Simulation summary

Formula; Space group; Case; Method; Result
InGa2Te3; C2/m; -; AMSET without the carriers' screening of phonons (r2SCAN's bands fitted to HSE06's, with spin-orbit coupling); "relative contribution of polar optical phonons to electron scattering in the pure crystal at 900 K 86 %; ratio of the maximum n-type power factor along the best axis to the worst-axis power factor at the same carrier concentration (AMSET, 900 K) 2.7; maximum n-type power factor along the best axis at 900 K (AMSET) 25.7 μW/(cm K²); σ (AMSET, ne = 10¹⁹ cm⁻³, T = 900 K) 32 S/cm; μn from AMSET at 900 K and 10¹⁹ electrons/cm³ 20 cm²/Vs"
BeCdSe2; No. 122; -; AMSET without the carriers' screening of phonons (r2SCAN's bands fitted to HSE06's, with spin-orbit coupling); "relative contribution of polar optical phonons to electron scattering in the pure crystal at 900 K 96 %; ratio of the maximum n-type power factor along the best axis to the worst-axis power factor at the same carrier concentration (AMSET, 900 K) 1.4; maximum n-type power factor along the best axis at 900 K (AMSET) 4.6 μW/(cm K²); σ (AMSET, ne = 10¹⁹ cm⁻³, T = 900 K) 65 S/cm; μn from AMSET at 900 K and 10¹⁹ electrons/cm³ 41 cm²/Vs"
pyrite-type CdS2; No. 205; -; AMSET without the carriers' screening of phonons (r2SCAN's bands fitted to HSE06's, with spin-orbit coupling); "relative contribution of polar optical phonons to electron scattering in the pure crystal at 900 K 94 %; ratio of the maximum n-type power factor along the best axis to the worst-axis power factor at the same carrier concentration (AMSET, 900 K) 1.0; maximum n-type power factor along the best axis at 900 K (AMSET) 16.1 μW/(cm K²); σ (AMSET, ne = 10¹⁹ cm⁻³, T = 900 K) 7 S/cm; μn from AMSET at 900 K and 10¹⁹ electrons/cm³ 4 cm²/Vs"
BeZnTe2; No. 115; temperature: 900, carriers: electrons, doping: 19; r²SCAN; "relative contribution of polar optical phonons to electron scattering in the pure crystal at 900 K 92 %; electron POP scattering rate at 900 K (undoped crystal) 103.0 per ps; σ (AMSET, ne = 10¹⁹ cm⁻³, T = 900 K) 48 S/cm; CBM deformation potential E_def 2.0 eV; ε∞ (AMSET input) 7.4"
WY6O12; No. 148; -; AMSET without the carriers' screening of phonons (r2SCAN's bands fitted to HSE06's, with spin-orbit coupling); "relative contribution of polar optical phonons to electron scattering in the pure crystal at 900 K 49 %; ratio of the maximum n-type power factor along the best axis to the worst-axis power factor at the same carrier concentration (AMSET, 900 K) 2.3; maximum n-type power factor along the best axis at 900 K (AMSET) 0.3 μW/(cm K²); σ (AMSET, ne = 10¹⁹ cm⁻³, T = 900 K) 0.00 S/cm; μn from AMSET at 900 K and 10¹⁹ electrons/cm³ 0.0 cm²/Vs"
wurtz-kesterite SnZnLi2S4; -; -; AMSET without the carriers' screening of phonons (r2SCAN's bands fitted to HSE06's, with spin-orbit coupling); "relative contribution of polar optical phonons to electron scattering in the pure crystal at 900 K 96 %; ratio of the maximum n-type power factor along the best axis to the worst-axis power factor at the same carrier concentration (AMSET, 900 K) 138.1; maximum n-type power factor along the best axis at 900 K (AMSET) 8.5 μW/(cm K²); σ (AMSET, ne = 10¹⁹ cm⁻³, T = 900 K) 9 S/cm; μn from AMSET at 900 K and 10¹⁹ electrons/cm³ 6 cm²/Vs"
calcite-type InBO3; -; -; AMSET without the carriers' screening of phonons (r2SCAN's bands fitted to HSE06's, with spin-orbit coupling); "relative contribution of polar optical phonons to electron scattering in the pure crystal at 900 K 97 %; ratio of the maximum n-type power factor along the best axis to the worst-axis power factor at the same carrier concentration (AMSET, 900 K) 1.5; maximum n-type power factor along the best axis at 900 K (AMSET) 2.5 μW/(cm K²); σ (AMSET, ne = 10¹⁹ cm⁻³, T = 900 K) 10 S/cm; μn from AMSET at 900 K and 10¹⁹ electrons/cm³ 6 cm²/Vs"
InSiS3; No. 162; -; AMSET without the carriers' screening of phonons (r2SCAN's bands fitted to HSE06's, with spin-orbit coupling); "relative contribution of polar optical phonons to electron scattering in the pure crystal at 900 K 96 %; ratio of the maximum n-type power factor along the best axis to the worst-axis power factor at the same carrier concentration (AMSET, 900 K) 1.9; maximum n-type power factor along the best axis at 900 K (AMSET) 5.5 μW/(cm K²); σ (AMSET, ne = 10¹⁹ cm⁻³, T = 900 K) 35 S/cm; μn from AMSET at 900 K and 10¹⁹ electrons/cm³ 22 cm²/Vs"
Zn2TeSe; No. 160; -; AMSET without the carriers' screening of phonons (r2SCAN's bands fitted to HSE06's, with spin-orbit coupling); "relative contribution of polar optical phonons to electron scattering in the pure crystal at 900 K 95 %; ratio of the maximum n-type power factor along the best axis to the worst-axis power factor at the same carrier concentration (AMSET, 900 K) 1.3; maximum n-type power factor along the best axis at 900 K (AMSET) 6.1 μW/(cm K²); σ (AMSET, ne = 10¹⁹ cm⁻³, T = 900 K) 123 S/cm; μn from AMSET at 900 K and 10¹⁹ electrons/cm³ 77 cm²/Vs"
PbBi2S4; Pnma; -; AMSET without the carriers' screening of phonons (r2SCAN's bands fitted to HSE06's, with spin-orbit coupling); "relative contribution of polar optical phonons to electron scattering in the pure crystal at 900 K 94 %; ratio of the maximum n-type power factor along the best axis to the worst-axis power factor at the same carrier concentration (AMSET, 900 K) 30.2; maximum n-type power factor along the best axis at 900 K (AMSET) 7.7 μW/(cm K²); σ (AMSET, ne = 10¹⁹ cm⁻³, T = 900 K) 11 S/cm; μn from AMSET at 900 K and 10¹⁹ electrons/cm³ 7 cm²/Vs"
calcium-ferrite-type Co2CaO4; -; -; AMSET without the carriers' screening of phonons (r2SCAN's bands fitted to HSE06's, with spin-orbit coupling); "relative contribution of polar optical phonons to electron scattering in the pure crystal at 900 K 87 %; ratio of the maximum n-type power factor along the best axis to the worst-axis power factor at the same carrier concentration (AMSET, 900 K) 2.2; maximum n-type power factor along the best axis at 900 K (AMSET) 7.0 μW/(cm K²); σ (AMSET, ne = 10¹⁹ cm⁻³, T = 900 K) 1 S/cm; μn from AMSET at 900 K and 10¹⁹ electrons/cm³ 1 cm²/Vs"
Al2InP3; No. 9; -; AMSET without the carriers' screening of phonons (r2SCAN's bands fitted to HSE06's, with spin-orbit coupling); "relative contribution of polar optical phonons to electron scattering in the pure crystal at 900 K 90 %; ratio of the maximum n-type power factor along the best axis to the worst-axis power factor at the same carrier concentration (AMSET, 900 K) 1.4; maximum n-type power factor along the best axis at 900 K (AMSET) 34.0 μW/(cm K²); σ (AMSET, ne = 10¹⁹ cm⁻³, T = 900 K) 62 S/cm; μn from AMSET at 900 K and 10¹⁹ electrons/cm³ 39 cm²/Vs"
Zn4CsP3; No. 123; -; AMSET without the carriers' screening of phonons (r2SCAN's bands fitted to HSE06's, with spin-orbit coupling); "relative contribution of polar optical phonons to electron scattering in the pure crystal at 900 K 89 %; ratio of the maximum n-type power factor along the best axis to the worst-axis power factor at the same carrier concentration (AMSET, 900 K) 200.4; maximum n-type power factor along the best axis at 900 K (AMSET) 8.4 μW/(cm K²); σ (AMSET, ne = 10¹⁹ cm⁻³, T = 900 K) 35 S/cm; μn from AMSET at 900 K and 10¹⁹ electrons/cm³ 22 cm²/Vs"
BeCdS2; No. 122; -; AMSET without the carriers' screening of phonons (r2SCAN's bands fitted to HSE06's, with spin-orbit coupling); "relative contribution of polar optical phonons to electron scattering in the pure crystal at 900 K 97 %; ratio of the maximum n-type power factor along the best axis to the worst-axis power factor at the same carrier concentration (AMSET, 900 K) 1.6; maximum n-type power factor along the best axis at 900 K (AMSET) 4.3 μW/(cm K²); σ (AMSET, ne = 10¹⁹ cm⁻³, T = 900 K) 33 S/cm; μn from AMSET at 900 K and 10¹⁹ electrons/cm³ 21 cm²/Vs"
TlLaF4; P4/mmm; -; AMSET without the carriers' screening of phonons (r2SCAN's bands fitted to HSE06's, with spin-orbit coupling); "relative contribution of polar optical phonons to electron scattering in the pure crystal at 900 K 94 %; ratio of the maximum n-type power factor along the best axis to the worst-axis power factor at the same carrier concentration (AMSET, 900 K) 21.0; maximum n-type power factor along the best axis at 900 K (AMSET) 3.7 μW/(cm K²); σ (AMSET, ne = 10¹⁹ cm⁻³, T = 900 K) 3 S/cm; μn from AMSET at 900 K and 10¹⁹ electrons/cm³ 2 cm²/Vs"
InSnTe3; R-3; temperature: 900, bands: hse06, carriers: electrons, doping: 19; AMSET without the carriers' screening of phonons (r2SCAN's bands fitted to HSE06's, with spin-orbit coupling); "relative contribution of polar optical phonons to electron scattering in the pure crystal at 900 K 91 %; electron POP scattering rate at 900 K (undoped crystal) 72.5 per ps; S (AMSET, ne = 10¹⁹ cm⁻³, T = 900 K) -257 μV/K"
Be2MgTe3; No. 9; -; AMSET without the carriers' screening of phonons (r2SCAN's bands fitted to HSE06's, with spin-orbit coupling); "relative contribution of polar optical phonons to electron scattering in the pure crystal at 900 K 92 %; ratio of the maximum n-type power factor along the best axis to the worst-axis power factor at the same carrier concentration (AMSET, 900 K) 1.4; maximum n-type power factor along the best axis at 900 K (AMSET) 20.4 μW/(cm K²); σ (AMSET, ne = 10¹⁹ cm⁻³, T = 900 K) 44 S/cm; μn from AMSET at 900 K and 10¹⁹ electrons/cm³ 27 cm²/Vs"
La3AgSnS7; P63; -; AMSET without the carriers' screening of phonons (r2SCAN's bands fitted to HSE06's, with spin-orbit coupling); "relative contribution of polar optical phonons to electron scattering in the pure crystal at 900 K 95 %; ratio of the maximum n-type power factor along the best axis to the worst-axis power factor at the same carrier concentration (AMSET, 900 K) 5.2; maximum n-type power factor along the best axis at 900 K (AMSET) 7.8 μW/(cm K²); σ (AMSET, ne = 10¹⁹ cm⁻³, T = 900 K) 3 S/cm; μn from AMSET at 900 K and 10¹⁹ electrons/cm³ 2 cm²/Vs"
Te2O5; P21; -; AMSET without the carriers' screening of phonons (r2SCAN's bands fitted to HSE06's, with spin-orbit coupling); "relative contribution of polar optical phonons to electron scattering in the pure crystal at 900 K 89 %; ratio of the maximum n-type power factor along the best axis to the worst-axis power factor at the same carrier concentration (AMSET, 900 K) 93.9; maximum n-type power factor along the best axis at 900 K (AMSET) 5.7 μW/(cm K²); σ (AMSET, ne = 10¹⁹ cm⁻³, T = 900 K) 3 S/cm; μn from AMSET at 900 K and 10¹⁹ electrons/cm³ 2 cm²/Vs"
columbite-type V2CdO6; -; -; AMSET without the carriers' screening of phonons (r2SCAN's bands fitted to HSE06's, with spin-orbit coupling); "relative contribution of polar optical phonons to electron scattering in the pure crystal at 900 K 99 %; ratio of the maximum n-type power factor along the best axis to the worst-axis power factor at the same carrier concentration (AMSET, 900 K) 3.3; maximum n-type power factor along the best axis at 900 K (AMSET) 1.7 μW/(cm K²); σ (AMSET, ne = 10¹⁹ cm⁻³, T = 900 K) 0.00 S/cm; μn from AMSET at 900 K and 10¹⁹ electrons/cm³ 0.0 cm²/Vs"
ZnTeO4; P2/c; -; AMSET without the carriers' screening of phonons (r2SCAN's bands fitted to HSE06's, with spin-orbit coupling); "relative contribution of polar optical phonons to electron scattering in the pure crystal at 900 K 98 %; ratio of the maximum n-type power factor along the best axis to the worst-axis power factor at the same carrier concentration (AMSET, 900 K) 1.4; maximum n-type power factor along the best axis at 900 K (AMSET) 2.8 μW/(cm K²); σ (AMSET, ne = 10¹⁹ cm⁻³, T = 900 K) 22 S/cm; μn from AMSET at 900 K and 10¹⁹ electrons/cm³ 14 cm²/Vs"
monoclinic WMgO4; -; -; AMSET without the carriers' screening of phonons (r2SCAN's bands fitted to HSE06's, with spin-orbit coupling); "relative contribution of polar optical phonons to electron scattering in the pure crystal at 900 K 99 %; ratio of the maximum n-type power factor along the best axis to the worst-axis power factor at the same carrier concentration (AMSET, 900 K) 7.0; maximum n-type power factor along the best axis at 900 K (AMSET) 3.0 μW/(cm K²); σ (AMSET, ne = 10¹⁹ cm⁻³, T = 900 K) 0.00 S/cm; μn from AMSET at 900 K and 10¹⁹ electrons/cm³ 0.0 cm²/Vs"
Sn7SiO16; Immm; -; AMSET without the carriers' screening of phonons (r2SCAN's bands fitted to HSE06's, with spin-orbit coupling); "relative contribution of polar optical phonons to electron scattering in the pure crystal at 900 K 98 %; ratio of the maximum n-type power factor along the best axis to the worst-axis power factor at the same carrier concentration (AMSET, 900 K) 1.2; maximum n-type power factor along the best axis at 900 K (AMSET) 2.9 μW/(cm K²); σ (AMSET, ne = 10¹⁹ cm⁻³, T = 900 K) 31 S/cm; μn from AMSET at 900 K and 10¹⁹ electrons/cm³ 19 cm²/Vs"
ScBiO4; No. 13; -; AMSET without the carriers' screening of phonons (r2SCAN's bands fitted to HSE06's, with spin-orbit coupling); "relative contribution of polar optical phonons to electron scattering in the pure crystal at 900 K 98 %; ratio of the maximum n-type power factor along the best axis to the worst-axis power factor at the same carrier concentration (AMSET, 900 K) 2.8; maximum n-type power factor along the best axis at 900 K (AMSET) 4.9 μW/(cm K²); σ (AMSET, ne = 10¹⁹ cm⁻³, T = 900 K) 13 S/cm; μn from AMSET at 900 K and 10¹⁹ electrons/cm³ 8 cm²/Vs"